First-principles data

Within PBEsol, Co₃Cu₃Cd₂N₂ (space group P4̄m2) (biaxially strained by +2.4% in the (001) plane) is found to have a net magnetic moment of 0.19 μB/atom. Within PBEsol, Fe8Co5Ni3 (space group P2/m) is found to have a net magnetic moment of 2.04 μB/atom. V₄AlC₃ (space group P6₃/mmc) (in the unit cell of V₄InC₃) was studied in PBEsol, where its computed band gap equals 0.00 eV. Within r2SCAN, GaAlS₃ (space group Cc) is found to have a lattice constant a of 11.26 Å, a lattice constant b of 6.465 Å, a lattice constant c of 7.032 Å, a density of 2.929 g/cm³, a mean distance to the nearest neighbour of 2.230 Å and a β of the conventional cell of 121.3 °. Within PBE+U, Sr₅NiV₄O₁₄ (space group P1) is found to have a lattice constant a of 5.713 Å, a lattice constant b of 5.713 Å and a lattice constant c of 11.85 Å. Within PBEsol, Fe₄TeSeO₁₂ (space group Cmmm) is found to have a formation energy of -1.12 eV/atom. A sheet of Mn2SeTe was studied in LDA, where its density of states within about 0.2 eV of the Fermi level equals 0.713 states/eV per atom, its spin polarisation near the Fermi level equals 23.02 % and its largest spin moment on one atom equals 1.342 μB. ordered BaHf₀.₅Zr₀.₂₅Ti₀.₂₅O₃ (space group I4mm) (-1.5% uniaxial strain parallel to [100]) was studied in PBE, where its energy relative to the unstrained cell equals 2.762 meV/atom and its uniaxial stress, positive in tension equals -3.986 GPa. Within SCAN, cubic Laves phase HfV₂ is found to have a density of states within about 0.2 eV of the Fermi level of 2.071 states/eV per atom. Within r2SCAN, Ti₄CrFe₂Co (space group R3m) is found to have a density of states within about 0.2 eV of the Fermi level of 0.577 states/eV per atom. Within PBE, Hf₂ZrCN₂ (space group P3̄m1) (+1% uniaxial strain parallel to [0001]) is found to have a density of states within about 0.2 eV of the Fermi level of 0.265 states/eV per atom. Within PBEsol, PdPtGe₂ (space group Pmn2₁) is found to have a density of states within about 0.2 eV of the Fermi level of 0.282 states/eV per atom. Within PBE, TiMoC₂ (space group P4/mmm) is found to have a density of states within about 0.2 eV of the Fermi level of 0.401 states/eV per atom and a mean Fermi velocity of 6.366 10⁵ m/s. In5GaAs6 (space group P31m) was studied in PET-OMAD-S (machine-learned potential), where its formation energy equals -0.21 eV/atom. marcasite-type iron diphosphide (biaxially strained by +3% in the (001) plane) was studied in PBEsol (remark: doubtful: the gap is so narrow that the bands may be inverted), where its hole mass (harmonic mean over directions) equals 3.709 m_e. ScCrGa₂ (space group P4/mmm) was studied in LDA (remark: not the ground state), where its density of states within about 0.2 eV of the Fermi level equals 0.762 states/eV per atom, its mean Fermi velocity equals 2.884 10⁵ m/s, its spin polarisation near the Fermi level equals 12.08 % and its largest spin moment on one atom equals 2.321 μB.